DFT results

1. ZnTiWO6 [R3]: DFT-HSE06 computed bandgap energy 3.99 eV
2. BaSiO$_{3}$ [Cmc2$_{1}$]: DFT-r2SCAN computed bandgap energy 4.80 eV